First-principles data

Formula & Space group & Case & Functional & Result \\
\hline
Ga7AlBi8 & F-43m & - & r2SCAN & magnetic moment per atom 0.00 μ_B/atom \\
ScAg3Zn8 & P3m1 & - & LDA & compression modulus 116 GPa \\
La2MgBi2 & I4/mmm & - & r2SCAN & magnetic moment per atom 0.00 μ_B/atom \\
CaTa4O11 & P6_322, No. 182 & - & DD-r2SCANH with spin-orbit coupling & DD-r2SCANH minimum direct gap minus fundamental gap 0.16 eV \\
InGa3Se4 & Pm, No. 6 & - & r2SCAN & calculated density 4.94 g/cc; formation energy with respect to competing phases 18 meV per atom; cohesive energy per atom 3.30 eV/atom \\
Ag2GaTe3 & Cc & (11-1) surface & r2SCAN & surface energy σ 0.29 J m⁻² \\
Y5GaSe5 & C2/m, No. 12 & - & r2SCANh & magnetic moment per atom 0.00 μ_B/atom \\
Rb16Fe15PtF48 & Fmmm & - & r2SCAN+U & max. atomic moment 3.46 μB; saturation magnetisation μ_0M_s 0.02 T \\
β-zirconium monosilicide & Cmcm, No. 63 & cobalt dissolved at low concentration & r2SCAN & Co solution energy E_sol 0.03 eV; Co dissolution enthalpy under solute-saturated conditions 0.59 eV; V(cell with one Co solute) − V(pristine cell) 0.7 Å³; E_bind(Co–vac) -0.77 eV \\
Zr3GeO8 & I-42m, No. 121 & - & r2SCAN & calculated density 5.97 g/cc; formation energy with respect to competing phases 2 meV per atom; cohesive energy per atom 6.91 eV/atom \\
V2ZnC & P6_3/mmc, No. 194 & - & r2SCAN & heat of formation -0.43 eV/atom \\
Cs2In7Sb & P-4m2 & - & r2SCAN+rVV10 & calculated density 6.13 g/cc; formation energy with respect to competing phases 41 meV per atom; cohesive energy per atom 2.54 eV/atom; DOS at the Fermi level 0.42 per eV per atom \\
Cs2Li2TiO4 & P-1 & - & r2SCAN & heat of formation -2.43 eV/atom \\
SrBiO2Cl & Cmcm, No. 63 & - & DD-r2SCANH with spin-orbit coupling & DD-r2SCANH minimum direct gap minus fundamental gap 0.07 eV \\
Zn5TeSe4(130) slab & I-4, No. 82 & - & LDA & surface energy σ 0.64 J m⁻² \\
HoIrSn & P-62m, No. 189 & - & r2SCAN & lowest antisite pair formation energy 1.99 eV \\